First-principles data

| compound | symmetry | case | theory | remark | result |
|---|---|---|---|---|---|
| β-Ga2O3 | C2/m | Sn_{Ga}–H_{i}, charge 0, on the Ga site with 6 O at 1.94 to 2.07 Å, atom: Sn with 6 O at 2.02 to 2.12 Å, part of the defect | r²SCAN | - | Bader charge of Sn (ground state) 2.54 e |
| tetragonal OSn | - | Y_{Sn}–Y_{Sn}, charge state 0 | r²SCAN | - | Bader charge of Sn (one atom 3.8 Å from the defect's centre) 0.96 e; Bader charge of O (mean over 3 atoms 4.2 Å from the defect's centre) -1.36 e; Bader charge of O (one atom 4.3 Å from the defect's centre) -1.31 e; Bader charge of Sn (one atom 4.5 Å from the defect's centre) 0.88 e; Bader charge of Sn (one atom 4.7 Å from the defect's centre) 1.29 e; Bader charge of O (one atom 4.9 Å from the defect's centre) -1.36 e |
| an extra Sn atom in amorphous Ta3N5 | - | charge +4, mean over cells | r²SCAN | a learned potential made the glass | Bader charge of Sn (at the start of migration) 2.19 e; net spin moment (at the start of migration) 0.0 μB; distance from Sn to its nearest atom (at the start of migration) 2.04 Å; strain energy of the glass (at the start of migration) 3.97 eV |
| an extra Sn atom in amorphous silicon oxycarbide with 9% C and no H | - | charge +1, mean over cells' lowest sites | r²SCAN | the glass is a bond-switching model | Bader charge of Sn 1.00 e; net spin moment 1 μB |
| single Sn impurity atom in glassy SiO2 with 1 OH group to 6 Si | - | q = 0, average of the lowest-energy sites of the cells | r²SCAN | the glass is a bond-switching model | Bader charge of Sn 1.30 e; net spin moment 0.0 μB |